{"formula": "Rh2CoSe6", "case": "(100) film, about 9 Å thick (on the ordered crystal's own axes), with S for the outermost Se", "xc": "optB88-vdW", "calculated Eg [eV]": 0.00}
{"formula": "Cs2SrCdCl6", "sg": "Fm-3m, cubic", "case": "point defect V_{Cs}[0], 30-site supercell, all Δμ = 0 relative to the elemental phases", "xc": "DFT (r2SCAN)", "ΔEf [eV]": 6.16}